According to optB88-vdW//r2SCAN+rVV10, the reaction Ru(tmm)(CO)3 → Ru(tmm)(CO)2* + CO (Ru(tmm)(CO)3 = tricarbonyl(trimethylenemethane)ruthenium) on chlorinated monoclinic HfO2(-111), with 2.3 terminal Cl and 6.9 bridging Cl per nm² (1.31 nm² cell) (remark: r2SCAN+rVV10 missed its lab check on barriers; includes the strain of a crowded layer) has an activation barrier from the adsorbed state of 1.78 eV and an apparent activation energy relative to the separated reactants of 1.15 eV.

According to RPBE//r2SCAN+rVV10, the reaction Ru(acac)2(CO)2 → Ru(acac)(CO)2* + acac* (Ru(acac)2(CO)2 = bis(acetylacetonato)dicarbonylruthenium) on Mo (110), bare (supercell area of 1.54 nm²) (remark: r2SCAN+rVV10 missed its lab check on barriers; a higher saddle may lie on the way; a lower path may exist; a structure isn't fully relaxed; an unconfirmed saddle; the adsorbed molecule has a nearly broken bond; the saddle may be that of another motion) has an activation barrier from the adsorbed state of 0.10 eV.

At the rev-vdW-DF2//r2SCAN+rVV10 level, the reaction N-H* + Hf(MeCp)2Me(OMe) → N-Hf(MeCp)2Me* + MeOH (Hf(MeCp)2Me(OMe) = methoxo(methyl)bis(methylcyclopentadienyl)hafnium) on amorphous Si3N4 with 4.3 F and 4.3 NH per nm² (1.16 nm² cell) (remark: r2SCAN+rVV10 missed its lab check on barriers; its edge-sharing tetrahedra may be unusually reactive; one patch of a glass that a learned potential made; the slab has a lower form) shows an activation barrier from the adsorbed state of 1.20 eV and an apparent activation energy relative to the separated reactants of 0.30 eV.

At the r2SCAN+rVV10 level, the reaction Mo(CO)6 → Mo(CO)5* + CO* at a full inhibitor layer of butylamine (bound by BuNH2 → C4H10N* + ½ H2; 5.6 per nm²) on TiN(100) (clean surface) (supercell area of 1.78 nm²) (remark: not checked against measurements; from a constrained structure, not a true saddle; its electronic state is in doubt) shows an activation barrier from the adsorbed state of 3.88 eV.

At the RPBE//r2SCAN+rVV10 level, the reaction Ir(MeCp)(chd) → Ir(MeCp)* + chd* (Ir(MeCp)(chd) = (1,3-cyclohexadiene)(methylcyclopentadienyl)iridium) on Ru (0001), bare (supercell area of 1.01 nm²) (remark: r2SCAN+rVV10 missed its lab check on barriers; crowded by its periodic images; the adsorbed molecule has a nearly broken bond; the saddle covers only part of the step) shows an activation barrier from the adsorbed state of 0.79 eV.

At the ωB97M-V//r2SCAN+rVV10 level, the reaction C2H5O* + H2O → EtOH + OH* at a full inhibitor layer of ethanol (bound by EtOH + OH* → C2H5O* + H2O; 4.7 per nm²) on amorphous Ta2O5 with 4.7 OH/nm² (supercell area of 1.27 nm²) (remark: r2SCAN+rVV10 missed its lab check on layers' densities and losses; one patch of a glass that a learned potential made; the slab has a lower form) shows an activation barrier from the adsorbed state of 0.73 eV, an apparent activation energy relative to the separated reactants of 0.07 eV, a final-state energy with products adsorbed, relative to reactants at infinite separation of -0.36 eV, a reaction energy to the fully separated products, referenced to the separated reactants of 0.37 eV and an energy of desorption of the volatile product of 0.73 eV.

According to r2SCAN+rVV10, the reaction O-H* + HfCl4 → O-HfCl3* + HCl on hydroxylated rutile SnO2(110), with 4.7 terminal OH and 4.7 bridging OH per nm² (supercell area of 1.29 nm²) (remark: this method missed its lab check on barriers; sensitive to the slab's thickness) has an activation barrier from the adsorbed state of 0.88 eV and an apparent activation energy relative to the separated reactants of -1.03 eV.

At the rev-vdW-DF2//r2SCAN+rVV10 level, the reaction Ge-H* + MoOCl4 → Ge-Cl* + MoHOCl3 on dimerized (100) face of Si0.5Ge0.5 (2×1 reconstruction, every dimer atom singly H-terminated) (supercell area of 1.22 nm²) (remark: r2SCAN+rVV10 missed its lab check on barriers; an electron probably moves on adsorption; one random arrangement of the alloy) shows an activation barrier from the adsorbed state of 0.78 eV.